At the hybrid DFT (HSE06) level, beta-Ti<sub>3</sub>Au shows an electronic density of states near the Fermi level (within about 0.2 eV) of 0.619 states/eV per atom.

According to DFT (LDA), NbTi<sub>3</sub>Si<sub>2</sub>Ge<sub>2</sub> [Pm] has an electronic density of states near the Fermi level (within about 0.2 eV) of 0.560 states/eV per atom.